Simulation summary

MgScAlO$_{4}$ (Imma) by HSE06 => ε$_{∞}$ 3.22, frequency of the softest optical mode at the Brillouin-zone center 162 1/cm, highest zone-centre phonon wavenumber with the longitudinal-optical (LO) correction 785 1/cm
WZ gallium(III) arsenide, gap: HSE06, wavelength: 1550, height: 310 by r2SCAN with the gap of HSE06, with independent particles => maximum refractive index over all polarization directions at a wavelength of 1550 nm 3.29
InTe (indium monotelluride) (Fm$\bar{3}$m) by r2SCAN+rVV10 => B$_{0}$ 49 GPa; vs experiment: bulk modulus = 69.7 GPa (6-coordinate)
Cd$_{3}$AsI$_{2}$Cl (Pm) by HSE06 => assured electron complexity factor (HSE06) 1, assured electron DOS mass m$_{de}$ calculated with the HSE06 hybrid functional 0.18 mₑ, smallest vertical energy difference, up to 5 eV, between the electron band and the next band near the conduction band edge in HSE06 1.01 eV, HSE06 mean effective mass m* of the heavier charge carrier 0.475 mₑ
sulvanite copper niobium selenide by r2SCAN+rVV10 => static dielectric constant used in the polaron calculation 7.5, average LO phonon energy 34 meV
Ti$_{3}$Ge (Cmcm) by G0W0 from r2SCAN => G0W0 quasiparticle lifetime of electrons 2 eV above the Fermi level 4.0 fs, G0W0 electron inelastic scattering length at 2 eV 0.7 nm, G0W0 electron inelastic scattering length at 5 eV 0.3 nm, G0W0 hole lifetime at 2 eV 3.0 fs, G0W0 hole inelastic mean free path at 2 eV 0.6 nm
Mg$_{4}$NiIn (Immm), (013) slab, treated as non-magnetic by r2SCAN => E$_{vac}$ − E$_{F}$ 3.63 eV
La$_{7}$Rh$_{5}$ (C2/m) by r2SCAN => D$_{calc}$ 7.49 g/cc, E$_{compound}$ − E$_{competing}$ phases 36 meV atom⁻¹, cohesive energy E$_{c}$ 5.25 eV per atom, density of states at the Fermi level 0.65 per eV per atom
Hg$_{2}$SnS$_{4}$ (I$\bar{4}$2m) by DD-RSH-CAM with spin-orbit coupling => computed bandgap 2.04 eV
Y$_{2}$Tc$_{2}$C$_{3}$ (C2/m) by r2SCAN => net magnetization 0.00 Bohr magnetons per atom
ZnNiGeO$_{4}$ (P4$_{1}$22), (001) slab by r2SCAN+U (remark: may be polar) => surface energy γ 1.70 J/m²
AgCuAl$_{2}$S$_{4}$ (I$\bar{4}$), temperature: 300 by r2SCAN+rVV10 => lattice thermal conductivity along the most conductive direction at 300 K (BTE, r2SCAN) 2.17 W/mK, isotope-pure κ$_{ph}$ at T = 300 K, averaged over directions (BTE, r2SCAN) 2.09 W/mK, relative weight of four-phonon processes in the scattering of heat-conducting phonons at 300 K (r2SCAN Boltzmann transport) 21.3 %, phonon mean free path at 50% cumulative lattice thermal conductivity at 300 K (BTE, r2SCAN) 51.5 nm, lattice thermal conductivity along the a axis at 300 K from the Boltzmann transport equation with r2SCAN 2.17 W/mK, κ$_{ph}$(300 K) parallel to b from the Peierls–Boltzmann equation at the r²SCAN level 2.17 W/mK